r²SCAN gives Ba<sub>2</sub>ZrTiO<sub>6</sub> [Fm-3m] a Fröhlich polaron binding energy E<sub>p</sub> (hole) of 264 meV and a binding energy E<sub>b</sub> of the Frohlich electron polaron of 179 meV.

r²SCAN predicts that ZrMo2O8 [C2/m] has a Fröhlich polaron binding energy E<sub>p</sub> (hole) of 288 meV and a binding energy E<sub>b</sub> of the Frohlich electron polaron of 191 meV.

r²SCAN predicts that ordered Ge<sub>0.125</sub>Si<sub>0.875</sub> [P-43m] has a Fröhlich polaron binding energy E<sub>p</sub> (hole) of 0.0 meV and a binding energy E<sub>b</sub> of the Frohlich electron polaron of 0.0 meV.

r²SCAN gives GaAl3O6 [R-3] a Fröhlich polaron binding energy E<sub>p</sub> (hole) of 490 meV and a binding energy E<sub>b</sub> of the Frohlich electron polaron of 155 meV.

r²SCAN gives olivine magnesium orthosilicate a Fröhlich polaron binding energy E<sub>p</sub> (hole) of 379 meV and a binding energy E<sub>b</sub> of the Frohlich electron polaron of 158 meV.

r²SCAN gives HgBeSe2 [Pna21] a Fröhlich polaron binding energy E<sub>p</sub> (hole) of 26 meV and a binding energy E<sub>b</sub> of the Frohlich electron polaron of 13 meV.

r²SCAN gives Ga<sub>4</sub>SiO<sub>8</sub> [C2/m] a Fröhlich polaron binding energy E<sub>p</sub> (hole) of 508 meV and a binding energy E<sub>b</sub> of the Frohlich electron polaron of 115 meV.

r²SCAN gives wurtz-stannite AgCd<sub>2</sub>GaS<sub>4</sub> a Fröhlich polaron binding energy E<sub>p</sub> (hole) of 47 meV and a binding energy E<sub>b</sub> of the Frohlich electron polaron of 18 meV.

r²SCAN gives Ag<sub>2</sub>In<sub>2</sub>TeSe<sub>3</sub> [C2] a Fröhlich polaron binding energy E<sub>p</sub> (hole) of 9 meV and a binding energy E<sub>b</sub> of the Frohlich electron polaron of 4 meV.

r²SCAN gives BaCaGa4O8 [Imm2] a Fröhlich polaron binding energy E<sub>p</sub> (hole) of 302 meV and a binding energy E<sub>b</sub> of the Frohlich electron polaron of 112 meV.

r²SCAN predicts that spinel zinc gallate [Fd-3m] has a Fröhlich polaron binding energy E<sub>p</sub> (hole) of 257 meV and a binding energy E<sub>b</sub> of the Frohlich electron polaron of 87 meV.

r²SCAN gives Mg<sub>3</sub>Nb<sub>2</sub>O<sub>8</sub> [C2/m] a Fröhlich polaron binding energy E<sub>p</sub> (hole) of 361 meV and a binding energy E<sub>b</sub> of the Frohlich electron polaron of 337 meV.